r²SCAN on HSE06 geometries run on monoclinic hafnia [P21/c, No. 14], In–In complex (In_Hf–In_Hf), charge -1, spin 1/2, about C1 symmetry, nucleus: Hf with 7 O at 2.01 to 2.26 Å, 3.65 Å from the atom with the most spin (remark: this charge is never the stable one) finished: net spin on the atom (in its Voronoi cell) = -0.002 electrons
r²SCAN on HSE06 geometries run on rutile tin dioxide [P42/mnm, No. 136], substitutional Ca impurity at the Sn site, charge 0, spin 1, about C2v symmetry, nucleus: Sn with 6 O at 2.06 to 2.07 Å, 3.63 Å from the atom with the most spin, mean of 2 alike finished: net spin on the atom (in its Voronoi cell) = -0.001 electrons
r²SCAN on HSE06 geometries run on sinoite (disilicon dinitride oxide), substitutional Mn impurity at the Si site, charge +1, spin 1, about C1 symmetry, nucleus: N with 1 Mn at 1.76 Å and 2 Si at 1.76 Å, 1.76 Å from the atom with the most spin, the higher in isotropic coupling's size of 2 such finished: net spin on the atom (in its Voronoi cell) = 0.042 electrons
HSE run on zinc oxide, Li–Cu complex (Li_Zn–Cu_Zn), charge -1, spin 1/2, about Cs symmetry, nucleus: Cu with 4 O at 1.86 to 2.02 Å, part of the defect and with the most spin finished: net spin on the atom (in its Voronoi cell) = 0.795 electrons, net s spin on the atom (in its PAW sphere) = 0.008 electrons, net p spin on the atom (in its PAW sphere) = 0.010 electrons, net d spin on the atom (in its PAW sphere) = 0.759 electrons
DD-PBE0 on HSE06 geometries run on ordered Hf0.5Zr0.5O2 [Pc, No. 7], vacancy–Sc complex (V_O–Sc_Hf), polar orthorhombic phase, Hf and Zr in alternate (001) planes, charge +2, spin 1/2, on the O site with 2 Hf and 1 Zr at a mean 2.11 Å, about C1 symmetry, nucleus: Sc with 6 O at 2.05 to 2.24 Å, part of the defect, 2.24 Å from the atom with the most spin finished: net spin on the atom (in its Voronoi cell) = -0.008 electrons
DD-PBE0 on HSE06 geometries run on aluminum nitride, Zr–Ga complex (Zr_Al–Ga_Al), charge 0, spin 1/2, about Cs symmetry, nucleus: Zr with 5 N at 2.06 to 2.72 Å, part of the defect and with the most spin finished: net spin on the atom (in its Voronoi cell) = 0.599 electrons
r²SCAN on HSE06 geometries run on HfSiO4 [I41/amd], Y on Hf's site next to Y on Hf's site, charge 0, spin 1, about C2h symmetry, nucleus: O with 1 Si at 1.60 Å and 2 Hf at 2.13 to 2.29 Å, 2.67 Å from the atom with the most spin, mean of 4 alike finished: net spin on the atom (in its Voronoi cell) = 0.055 electrons
PBEsol on HSE06 geometries run on zinc-blende GaP [F-43m], Hf on Ga's site, charge -1, spin 1, about C3v symmetry, nucleus: Hf with 4 P at 2.48 to 2.49 Å, part of the defect and with the most spin finished: net spin on the atom (in its Voronoi cell) = 0.717 electrons
PBEsol on HSE06 geometries run on A-lanthana, Y–Si complex (Y_La–Si_La), charge 0, spin 1/2, about Cs symmetry, nucleus: La with 7 O at 2.37 to 2.75 Å, 7.0 Å from the atom with the most spin (remark: this charge is never the stable one) finished: net spin on the atom (in its Voronoi cell) = 0.005 electrons
HSE run on alpha-Al2O3 [R-3c], C on O's site next to interstitial Cu, charge 0, spin 1/2, about C1 symmetry, nucleus: Cu with 1 C at 1.91 Å, 5 O at 2.04 to 2.10 Å and 2 Al at 2.21 to 2.23 Å, part of the defect and with the most spin finished: net spin on the atom (in its Voronoi cell) = 0.410 electrons, net s spin on the atom (in its PAW sphere) = 0.026 electrons, net p spin on the atom (in its PAW sphere) = 0.016 electrons, net d spin on the atom (in its PAW sphere) = 0.354 electrons
PBEsol on HSE06 geometries run on cubic boron nitride, vacancy–Si complex (V_B–Si_B), charge +1, spin 3/2, about Cs symmetry, nucleus: Si with 4 N at 1.65 to 1.71 Å, part of the defect, 4.03 Å from the atom with the most spin finished: net spin on the atom (in its Voronoi cell) = 0.007 electrons
PBEsol on HSE06 geometries run on 4H-silicon carbide [P63mc, No. 186], P–Cl complex (P_Si–Cl_C), 4H polytype, charge -1, spin 1/2, on the hexagonal site of C and the quasi-cubic site of Si, about C1 symmetry, nucleus: Si with 3 C at 1.83 to 1.84 Å and 1 Cl at 2.41 Å, with the most spin finished: net spin on the atom (in its Voronoi cell) = 0.243 electrons
r²SCAN on HSE06 geometries run on cubic yttria [Ia-3, No. 206], substitutional Cu impurity at the Y site, charge +2, spin 1, on the Y site with 6 O at a mean 2.28 Å, about C1 symmetry, nucleus: Cu with 4 O at 1.85 to 1.90 Å, part of the defect, 3.05 Å from the atom with the most spin (remark: a lower, rearranged state exists) finished: net spin on the atom (in its Voronoi cell) = 0.023 electrons
r²SCAN on HSE06 geometries run on β-Si3N4 [P63/m], B on Si's site next to Ge on Si's site, charge 0, spin 1/2, about Cs symmetry, nucleus: Si with 4 N at 1.73 to 1.76 Å, 3.22 Å from the atom with the most spin, mean of 2 alike finished: net spin on the atom (in its Voronoi cell) = 0.000 electrons
DD-PBE0 on HSE06 geometries run on zinc-blende GaAs [F-43m], interstitial Ti, charge +1, spin 3/2, about Td symmetry, nucleus: Ga with 4 As at 2.45 to 2.46 Å, 6.21 Å from the atom with the most spin, mean of 12 alike finished: net spin on the atom (in its Voronoi cell) = 0.002 electrons
HSE run on baddeleyite (zirconium dioxide), substitutional Sr impurity at the Zr site, charge -1, spin 1/2, about C1 symmetry, nucleus: Zr with 7 O at 2.03 to 2.32 Å, 3.92 Å from the atom with the most spin (remark: this charge is never the stable one) finished: net spin on the atom (in its Voronoi cell) = 0.006 electrons, net s spin on the atom (in its PAW sphere) = 0.002 electrons, net p spin on the atom (in its PAW sphere) = 0.002 electrons, net d spin on the atom (in its PAW sphere) = 0.002 electrons